r²SCAN run on Ar impurity at the Sigma 3 (112) symmetric tilt boundary about [1-10] in bcc Mo, A = 0.73 nm² per solute (remark: only its sign was checked against measurements) finished: solute-induced change in the work of separation per solute atom in the Rice-Wang model, lowest-energy site on either fracture surface (negative = embrittling) = -7.83 eV, solute-induced change in work of separation, with the solute at its most stable site on either fracture surface = -1.72 J/m²
HSE06 on r2SCAN geometries run on amorphous Ga-Zn oxide (Ga:Zn = 1:1), O atom (bonded to 1 Ga and 3 Zn; 3.33 Å from the defect) at interstitial H (charge +1; as a hydroxyl; nearest metals Zn at 2.4 Å, Zn at 2.5 Å, Zn at 2.5 Å, Ga at 3.0 Å and Zn at 3.0 Å) (remark: such values missed their lab check; a learned potential made the glass) finished: electric quadrupole coupling constant C_Q of the O-17 nucleus = 3.37 MHz
PBE0-D3(BJ)//ωB97X-D3(BJ) run on gas-phase reaction Ga(CH3)(OH)2 + H2O → Ga(OH)3 + CH4 (remark: the same calculation in ωB97M-V missed its lab check on activation energies) finished: enthalpy barrier at 298 K with respect to the free reactants on the singlet potential energy surface = 62.1 kJ/mol
optB88-vdW on rev-vdW-DF2 geometries run on bare AlN(10-10) surface, ordered monolayer of the carboxylic acid C8H8O2 (R-COOH → RCOO* + H*, R = benzyl, H* on a surface anion), 2-molecule cell, 2.59 molecules/nm² (remark: not checked against measurements) finished: energy of reaction per attached molecule starting from the unfunctionalised substrate and the gas (negative if downhill) = -5.28 eV